Computed values

1. U2Ru2Sn in P4/mbm: r2SCAN d_NN(U–Ru) 2.72 Å, d_NN(Ru–Sn) 2.90 Å
2. Ba7Cl2F12 in P-6: r2SCAN d_NN(Ba–F) 2.55 Å, d_NN(Ba–Cl) 3.32 Å
3. gillardite (Cu3Ni(OH)6Cl2): r2SCAN+U d_NN(O–H) 0.98 Å, d_NN(Cu–O) 1.98 Å, d_NN(H–Cl) 2.07 Å, d_NN(Ni–O) 2.08 Å
4. double perovskite LiPr2IrO6: r2SCAN d_NN(Ir–O) 1.93 Å, d_NN(Li–O) 2.05 Å, d_NN(Pr–O) 2.39 Å
5. Y2MgSe4 spinel: r2SCAN+rVV10 d_NN(Mg–Se) 2.59 Å, d_NN(Y–Se) 2.85 Å
6. BaSi7N10 in Pc: r2SCAN d_NN(Si–N) 1.66 Å, d_NN(Ba–N) 2.88 Å
7. ordered BeSe0.5S0.5 in P-4m2: r2SCAN d_NN(Be–S) 2.13 Å, d_NN(Be–Se) 2.21 Å
8. Sr2CdTeO6 in P21/c: r2SCAN d_NN(Te–O) 1.93 Å, d_NN(Cd–O) 2.27 Å, d_NN(Sr–O) 2.51 Å
9. CsYbCl3 in Pm-3m: r2SCAN+rVV10 d_NN(Yb–Cl) 2.68 Å, d_NN(Cs–Cl) 3.79 Å
10. InAsS4 in I-4: r2SCAN+rVV10 d_NN(As–S) 2.18 Å, d_NN(In–S) 2.49 Å
11. BaHfF6 in Cmme: r2SCAN d_NN(Hf–F) 2.03 Å, d_NN(Ba–F) 2.61 Å
12. PrOBr in P4/nmm: r2SCAN+rVV10 d_NN(Pr–O) 2.37 Å, d_NN(Pr–Br) 3.27 Å
13. Sr2CuF6 in Pba2: r2SCAN d_NN(Cu–F) 1.89 Å, d_NN(Sr–F) 2.42 Å
14. coulsellite (Na3CaMg3AlF14): r2SCAN d_NN(Al–F) 1.81 Å, d_NN(Mg–F) 1.96 Å, d_NN(Ca–F) 2.19 Å, d_NN(Na–F) 2.19 Å
15. Ba6Y2W3O18 in R-3m: r2SCAN d_NN(W–O) 1.84 Å, d_NN(Y–O) 2.18 Å, d_NN(Ba–O) 2.73 Å
16. Mg2HgS3 in Fdd2: r2SCAN d_NN(Mg–S) 2.44 Å, d_NN(Hg–S) 2.56 Å
17. FeCl2 in C2/m: r2SCAN+U+rVV10 d_NN(Fe–Cl) 2.48 Å
18. CsLuCdTe3 in Cmcm: r2SCAN+rVV10 d_NN(Cd–Te) 2.78 Å, d_NN(Lu–Te) 3.06 Å, d_NN(Cs–Te) 3.82 Å
19. GeSeS in Pmm2: r2SCAN+rVV10 d_NN(Ge–S) 2.25 Å, d_NN(Ge–Se) 2.36 Å
20. X2-Sc2SiO5: r2SCAN d_NN(Si–O) 1.62 Å, d_NN(Sc–O) 2.00 Å
21. SrAl2Te4 in P4/nbm: r2SCAN+rVV10 d_NN(Al–Te) 2.63 Å, d_NN(Sr–Te) 3.49 Å
22. MnV2O5 in Cmcm: r2SCAN+U d_NN(V–O) 1.73 Å, d_NN(Mn–O) 2.01 Å
23. ScInS2 in R-3m: r2SCAN d_NN(Sc–S) 2.60 Å, d_NN(In–S) 3.15 Å
24. Sn2S3 in P21/m: r2SCAN+rVV10 d_NN(Sn–S) 2.53 Å
25. Rb2NaRhF6 in Fm-3m: r2SCAN d_NN(Rh–F) 1.99 Å, d_NN(Na–F) 2.25 Å, d_NN(Rb–F) 3.00 Å
26. ZrGe2O6 in P-31m: r2SCAN d_NN(Ge–O) 1.89 Å, d_NN(Zr–O) 2.13 Å
27. delta′-NbN in P63/mmc: r2SCAN d_NN(Nb–N) 2.21 Å
28. ThSiS in I4/mmm: r2SCAN closest Si–Si contact distance 2.76 Å, d_NN(Th–S) 2.90 Å
29. HoMoO4F in P21/c: r2SCAN d_NN(Mo–O) 1.73 Å, d_NN(Ho–F) 2.20 Å
30. AgBiP2S6 in P-1: r2SCAN+rVV10 d_NN(P–S) 2.00 Å, d_NN(Ag–S) 2.55 Å, d_NN(Bi–S) 2.80 Å
31. SrIr2 in Fd-3m: r2SCAN closest Ir–Ir contact distance 2.72 Å, d_NN(Sr–Ir) 3.19 Å
32. NH4NaPO3F·H2O in Pc: r2SCAN+rVV10 d_NN(O–H) 0.97 Å, d_NN(N–H) 1.03 Å, d_NN(P–O) 1.51 Å, d_NN(P–F) 1.61 Å, d_NN(Na–O) 2.27 Å